H at the Σ9 symmetric tilt GB in fcc Cu with boundary plane (114) and tilt axis [1-10], interstitial solute, areal density 0.92 nm⁻²
functional: LAK + Landauer transport
remark: the same calculation in r2SCAN missed its lab check on pure metals' clean boundaries; a lower structure may exist; may not be converged
ΔRA relative to the clean boundary: 0.019 fΩ m²
specific resistance: 0.141 fΩ m²
mean electron reflection probability: 13.7 %
Landauer conductance per unit area: 0.9748 ×10¹⁵ S/m²

N impurity in a Σ3 [1-10](112) symmetric tilt boundary of FCC Ir, interstitial solute, areal density 5.52 nm⁻²
functional: r2SCAN + Landauer transport
remark: this method missed its lab check on pure metals' clean boundaries; the solute changed the boundary's structure; may not be converged
ΔRA relative to the clean boundary: 0.1 fΩ m²
specific resistance: 0.674 fΩ m²
mean electron reflection probability: 57.4 %
Landauer conductance per unit area: 0.8513 ×10¹⁵ S/m²